Calculated properties

crystal & symmetry & system & theory & remark & result \\
\hline
YAl3N4 (yttrium aluminum nitride) & No. 8 & boron interstitial defect, ordered alloy & HSE06 & a lower state may be missing; the guest may have taken a host atom's site; a charge may not be stable; the host's gap may be too narrow; this method missed its lab check & transition level above valence band (+3/+2) 2.53 eV; transition level below conduction band (+3/+2) 1.20 eV \\
Hf1 O4 Si1 & No. 141 & nickel-for-hafnium substitution & r2SCAN with HSE06 band edges & less sure for a partly filled d or f shell; the host's gap may be too narrow; this method missed its lab check & transition level above valence band (-1/-2) 2.00 eV; transition level below conduction band (-1/-2) 5.25 eV \\
Mg3CdTe4 (magnesium cadmium telluride) & No. 215 & bismuth-for-cadmium substitution, ordered alloy & r2SCAN+rVV10 with HSE06 band edges & spin-orbit coupling matters here, and is left out; the host's gap may be too narrow & transition level above valence band (+1/0) 1.84 eV; transition level below conduction band (+1/0) 0.91 eV; transition level above valence band (0/-1) 2.32 eV; transition level below conduction band (0/-1) 0.43 eV \\
zinc-blende GaSb & No. 216 & potassium-for-gallium substitution & HSE06 & an unsure finite-size correction; spin-orbit coupling matters here, and is left out; not converged with the cell's size & transition level above valence band (0/-2) 0.35 eV; transition level below conduction band (0/-2) 0.53 eV \\
monoclinic HfO2 & No. 14 & defect pair of a lutetium-for-hafnium substitution and a tin-for-hafnium substitution, most stable configuration of each charge state & HSEsol & not checked against measurements & transition level above valence band (+1/0) 0.24 eV; pressure coefficient of the transition level's height above the valence band (+1/0) -3 meV/GPa; pressure coefficient of the transition level's depth below the conduction band (+1/0) 14 meV/GPa \\
an extra W atom in amorphous SiOₓ with x = 1.5 & - & mean over cells' lowest sites & DD-PBE0 on r2SCAN geometries & not checked against measurements; the glass is a bond-switching model & transition level above valence band (+2/+1) 1.41 eV; transition level above valence band (+1/0) 2.02 eV \\
wurtzite GaN & No. 186 & defect pair of a cadmium-for-gallium substitution and a fluorine interstitial defect, most stable configuration of each charge state & r2SCAN & the pair may not be bound; not checked against measurements & transition level above valence band (-1/-2) 0.82 eV; pressure coefficient of the transition level's height above the valence band (-1/-2) 5 meV/GPa; pressure coefficient of the transition level's depth below the conduction band (-1/-2) 30 meV/GPa \\
hexagonal La2O3 & - & germanium-for-lanthanum substitution, total magnetic moment 1 μB for q = 0 and 0 μB for q = -1, metastable configuration at q = -1 & HSE06 & one charge is never the lowest (negative U) & transition level above valence band (0/-1) 2.84 eV; transition level below conduction band (0/-1) 2.40 eV \\
polar orthorhombic ZrO2 & - & potassium-for-zirconium substitution & DD-RSH-CAM & - & transition level above valence band (+3/+1) 1.58 eV; transition level below conduction band (+3/+1) 4.89 eV; transition level above valence band (+1/-1) 1.85 eV; transition level below conduction band (+1/-1) 4.63 eV \\
Ga7AlAs8 (gallium aluminum arsenide) & No. 216 & vanadium-for-aluminum substitution, ordered alloy & r2SCAN with HSE06 band edges & spin-orbit coupling matters here, and is left out; less sure for a partly filled d or f shell; a charge may not be stable; this method missed its lab check & transition level above valence band (0/-1) 1.41 eV; transition level below conduction band (0/-1) 0.07 eV \\
β-Ga2O3 & C2/m & K on Ga's site, on the Ga site with 4 O neighbours at a mean 1.84 Å, net spin 4 μB at charge +2 and 3 μB at charge +1, in a metastable form at charge +1 & HSE06 & the same atoms are lower as another defect; the spin is unsure & transition level above valence band (+2/+1) 0.34 eV; transition level below conduction band (+2/+1) 3.87 eV \\
MgZn7Se8 (magnesium zinc selenide) & No. 216 & niobium-for-magnesium substitution, ordered alloy & r2SCAN with HSE06 band edges & less sure for a partly filled d or f shell; a charge may not be stable; an unsure finite-size correction; the host's gap may be too narrow & transition level above valence band (+3/+2) 0.23 eV; transition level below conduction band (+3/+2) 2.27 eV \\
an extra Ni atom in amorphous SiOₓ with x = 1.5 & - & mean over cells' lowest sites & DD-PBE0 on r2SCAN geometries & not checked against measurements; the glass is a bond-switching model & transition level above valence band (0/-1) 4.17 eV \\
phosphorus atom replacing tungsten in a free-standing 2H-WSe2 monolayer & - & - & rev-vdW-DF2 & such values missed their lab check & transition level above valence band (+1/0) -0.01 eV; transition level below conduction band (+1/0) 1.61 eV; transition level relative to the vacuum level (+1/0) -5.33 eV; transition level above valence band (0/-1) 0.83 eV; transition level below conduction band (0/-1) 0.77 eV; transition level relative to the vacuum level (0/-1) -4.49 eV \\
cubic Y2O3 & No. 206 & manganese-for-yttrium substitution, Y site in a shell of 6 O, mean radius 2.28 Å, charge states +2 and +1 with net moments of 4 μB and 3 μB respectively & HSE06 & the same atoms are lower as another defect; the host itself traps this carrier about as well & transition level above valence band (+2/+1) 0.22 eV; transition level below conduction band (+2/+1) 5.44 eV \\
YAG (Y3Al5O12) & Ia-3d & Br on O's site & DD-RSH-CAM & a lower state may be missing; a charge may not be stable; the host's gap may be too wide; this method missed its lab check & transition level above valence band (+1/0) 7.18 eV; transition level below conduction band (+1/0) 0.90 eV \\
Si-I & - & defect pair of a substitutional boron dopant and a substitutional selenium dopant, total magnetic moment 0 μB for q = +1 and 1 μB for q = 0 & r2SCAN & this method missed its lab check & transition level above valence band (+1/0) 0.54 eV; transition level below conduction band (+1/0) 0.24 eV \\
cubic AlSb & - & palladium-for-aluminum substitution & G0W0 from r2SCAN + r2SCAN+rVV10 relaxation energies & spin-orbit coupling matters here, and is left out; less sure for a partly filled d or f shell; a doubtful quasiparticle; not converged with the cell's size; not checked against measurements & transition level above valence band (0/-1) 0.84 eV \\
excess Rh atom in non-crystalline LaAlO3 & - & lowest-energy site per supercell, averaged over supercells & PBEsol on r2SCAN geometries & not checked against measurements; a learned potential made the glass & transition level above valence band (+3/+2) 1.02 eV; transition level above valence band (+2/+1) 1.14 eV; transition level above valence band (+1/-1) 2.26 eV \\
monoclinic As2Se3 & No. 14 & nickel-for-arsenic substitution, 4e position, CN = 3 (Se), average neighbour distance 2.42 Å & G0W0 from r2SCAN + r2SCAN+rVV10 relaxation energies & less sure for a partly filled d or f shell; not converged with the cell's size; not checked against measurements & transition level above valence band (+1/0) 0.36 eV \\
zinc-blende GaAs & F-43m & O on As's site next to Si on Ga's site, in its lowest form at each charge & r2SCAN & - & transition level above valence band (+2/0) 0.34 eV; pressure coefficient of the transition level's height above the valence band (+2/0) -62 meV/GPa; pressure coefficient of the transition level's depth below the conduction band (+2/0) 172 meV/GPa \\
rutile SnO2 & No. 136 & scandium-for-tin substitution, most stable configuration of each charge state & HSE06 & not checked against measurements & transition level above valence band (+1/0) 0.32 eV; pressure coefficient of the transition level's height above the valence band (+1/0) -7 meV/GPa; pressure coefficient of the transition level's depth below the conduction band (+1/0) 62 meV/GPa \\
ζ-Nb2O5 & - & cobalt-for-niobium substitution & r2SCAN with HSE06 band edges & less sure for a partly filled d or f shell; an unsure finite-size correction; the carriers may be the host's own; a charge may not be stable; the host's gap is unsure; this method missed its lab check & transition level above valence band (+6/+5) 0.45 eV; transition level below conduction band (+6/+5) 3.61 eV \\
B1 N1 & No. 216 & defect pair of a sulfur-for-nitrogen substitution and a boron vacancy, most stable configuration of each charge state & r2SCAN & not checked against measurements & transition level above valence band (-1/-2) 2.88 eV; pressure coefficient of the transition level's height above the valence band (-1/-2) 16 meV/GPa; pressure coefficient of the transition level's depth below the conduction band (-1/-2) -12 meV/GPa \\